Formula, Symmetry, Case, Theory, Remark, Result
hydroxylated monoclinic ZrO₂(-111) surface (4.5 bridging OH/nm²), -, "surface Zr atom (bonded to 6 O, and to O of the adsorbate; 1.5 Å below the adsorbate-free surface's top heavy atom) beside the adsorbed product of the step O-Zr(NEtMe)3* + H2O → O-Zr(NEtMe)2(OH)* + HNEtMe (earlier: Zr(NEtMe)4 binds at O-H and loses NEtMe as HNEtMe), at a coverage of 0.75/nm²", r²SCAN on r²SCAN+rVV10 geometries, the product may have lower forms, "Q_Bader of Zr (ground state) 2.67 e; final-state partial charge on Zr from Bader analysis, including the charge of the core hole 2.73 e"
hydroxylated (-111) surface of monoclinic HfO₂ with 2.3 terminal and 2.3 bridging OH groups per nm², -, "Zr atom (in C6H18N3Zr; bonded to 3 N, and to 2 O of the surface) of reacted Zr(NMe2)4 (split into C6H18N3Zr (on Hf and O) and C2H7N (with H from the slab, with no bond to the surface)), at a coverage of 0.76/nm²", r²SCAN on r²SCAN+rVV10 geometries, other products may be lower, "Q_Bader of Zr (ground state) 2.43 e; final-state partial charge on Zr from Bader analysis, including the charge of the core hole 2.37 e; adsorbate's uptake of Bader electrons in response to core ionisation (overstates the charge transfer) 0.39"
ordered Hf₀.₅Zr₀.₅O₂, "Pc, no. 7", "C–Si complex (C(O)–Si(Hf)), polar orthorhombic phase, Hf and Zr in alternate (001) planes, charge -2, on the O site with 2 Hf at 2.13 to 2.25 Å and 2 Zr at 2.13 to 2.26 Å, atom: Zr with 6 O at 2.11 to 2.40 Å and 1 C at 2.17 Å, 2.2 Å from the defect", DFT (r2SCAN), -, QTAIM atomic charge of Zr in the ground state 2.52 e; defect-induced change in the Bader charge on zirconium -0.15 e
"Si(100)-(2×1), with one OH and one H on each dimer, and every OH on the same side of the row", -, "Zr atom (in C11H24N3Zr; bonded to 3 N and 5 C, and to O of the surface) of reacted ZrCp(NMe2)3 (turned into C11H24N3Zr (with H from the slab, on O)), coverage 0.85 per nm²", r²SCAN on r²SCAN+rVV10 geometries, "other products may be lower; less sure, as electrons probably drifted into a level that the hole pulls down", "final-state partial charge on Zr from Bader analysis, including the charge of the core hole 2.26 e; adsorbate's uptake of Bader electrons in response to core ionisation (overstates the charge transfer) 0.28"
amorphous ZrO₂ layer between (001)-oriented TiN electrodes with an additional 5.2 oxygen atoms per square nanometre, -, Zr atom (bonded to 6 O at 2.07 to 2.24 Å and 1 N at 2.71 Å; 2.7 Å into the amorphous ZrO2 from the electrode's outer plane) in a stack, DFT (r2SCAN), one small model of the interface, "topological (Bader) charge of Zr in the ground state 2.67 e; change in the atom's electron count on creating its core hole, for bands within about 1 eV of the Fermi level 0.36"
W(001)/Hf₀.₅Zr₀.₅O₂/W(001) heterostructure with Hf₀.₅Zr₀.₅O₂ in the orthorhombic phase, -, Zr atom (bonded to 5 O at 1.90 to 2.10 Å; 3.5 Å into the orthorhombic Hf0.5Zr0.5O2 from the electrode's outer plane that the polarization points away from) in a stack, DFT (r2SCAN), one small model of the interface, "topological (Bader) charge of Zr in the ground state 2.59 e; change in the atom's electron count on creating its core hole, for bands within about 1 eV of the Fermi level 0.72"
one Zr atom on free-standing graphene with a trivacancy, -, where it lands, r²SCAN+rVV10, -, QB(Zr) 2.08 e; atomic moment of zirconium by Hirshfeld analysis 0.00 μ_B; net spin magnetization 0 μ_B; distance of closest approach between Zr and C atoms 2.10 Å
SiC, "F-43m, no. 216", "Zr_Si at the (111) intrinsic stacking fault, net charge 0 e", r²SCAN (VASP), -, "Bader charge of Zr at the site nearest the fault plane 2.0 e; closest zirconium–carbon contact at the position nearest the plane of the fault 2.112 Å; distance of the Zr atom from its nominal position when occupying the site nearest the fault plane 0.08 Å; net atomic charge of Zr from Bader analysis, far from the fault 2.0 e; distance from Zr to its nearest C neighbor in the bulk-like region far from the fault 2.106 Å; off-center displacement of Zr far from the fault 0.01 Å"
α-cristobalite SiO₂(101) surface with 4.9 single silanol groups per nm², -, "Zr atom (in C7H12NZr; bonded to H, N and 5 C, and to O of the surface) of the adsorbed product of the step O-Zr(C5H5)(NMe2)2* → O-ZrH(C5H5)(NMe2)* + MeN=CH2 (earlier: ZrCp(NMe2)3 binds at O-H and loses NMe2 as HNMe2), at a coverage of 0.61/nm²", r²SCAN on r²SCAN+rVV10 geometries, the product may have lower forms, "Q_Bader of Zr (ground state) 2.26 e; final-state partial charge on Zr from Bader analysis, including the charge of the core hole 2.14 e; adsorbate's uptake of Bader electrons in response to core ionisation (overstates the charge transfer) 0.24"
a-Si₃N₄ surface at coverages of 4.3 nm⁻² for NH₂ and 4.3 nm⁻² for NH, -, "Zr atom (bonded to 3 N and 5 C, and to N of the surface) of intact adsorbed ZrCp(NMe2)3, at a coverage of 0.86/nm²", r²SCAN on r²SCAN+rVV10 geometries, "one small patch, and a learned potential made the glass; the surface is metastable, as it has a lower form; partly dissociated, with a bond stretched by over 18%; a bond of the surface opens", "Q_Bader of Zr (ground state) 2.29 e; final-state partial charge on Zr from Bader analysis, including the charge of the core hole 2.15 e; adsorbate's uptake of Bader electrons in response to core ionisation (overstates the charge transfer) 0.20"
TiN(111)/o-Hf₀.₅Zr₀.₅O₂/TiN(111) capacitor, -, "Zr atom (bonded to 4 O at 2.18 to 2.74 Å, 1 N at 2.19 Å and 1 Al at 3.12 Å; bonded to the added Al; 2.5 Å into the orthorhombic Hf0.5Zr0.5O2 from the electrode's outer plane that the polarization points towards) at Al on Ti's site (in the electrode's outer plane that the polarization points towards) in a stack", DFT (r2SCAN), one small model of the interface; includes a wider rearrangement of the stack; atoms move off their sites; the stack's own moments are left out, "topological (Bader) charge of Zr in the ground state 1.93 e; change in the atom's electron count on creating its core hole, for bands within about 1 eV of the Fermi level 1.10"